Computed values

## MgTiNi2Bi2 (space group P-4m2)
r2SCAN results
density: 8.85 g/cm³
energy above competing phases: 5 meV/atom
cohesive energy: 3.70 eV/atom

## trigonal Pt$_2$EuNa$_2$ (space group P$\bar{3}$m1)
PBE results
density: 7.86 g/cm³
energy above competing phases: 218 meV/atom
cohesive energy: 3.40 eV/atom
states at Fermi level: 0.96 per eV per atom